interstitial H near the polar-face SiO2/4H-SiC interfaces, model 3 (4.7 Å into the 4H-SiC from interface 2, the C face, (000-1), of 4H-SiC against SiO2, bonded to 1 C at charge +1, bonded to 3 Si at charge -1) was studied in TASK (remark: one site in one model; the same calculation in HSE06 missed its lab check), where its +1/-1 CTL referenced to the 4H-SiC VBM equals 1.55 eV.